otherwise H-covered Si(001)-2×1, reaction GeCl2(g) → GeCl2* (addition to dangling bonds; the Ge atom bridges the two sites) at the two atoms of one dimer (bare Si and bare Si), 2.36 nm² cell / RPBE//r2SCAN+rVV10 (remark: not checked against measurements; one of the step's bonds has already formed) / reactant adsorption energy (negative if bound) -1.49 eV
α-cristobalite SiO2(101) with 4.9 single silanols per nm², reaction O-SiH3* + N2O → O-SiH2(OH)* + N2 (oxidant's insertion; following O-H* + SiH3(NiPr2) → O-SiH3* + HNiPr2; the grafted Si is bonded to one O of the surface), 1.63 nm² cell / ωB97M-V//r2SCAN+rVV10 with a CCSD(T) cluster correction (remark: not checked against measurements) / reactant adsorption energy (negative if bound) -0.30 eV / reaction energy from separated reactants to separated products -4.66 eV / reaction energy to the adsorbed product state, referenced to the separated reactants, before desorption -4.84 eV / desorption energy E_des (gaseous product) 0.17 eV